Computed values

When AgCu6 (I4/mmm) is calculated with DFT-PBEsol, the density of states N(E) averaged over approximately EF ± 0.4 eV is 0.291 states/eV per atom.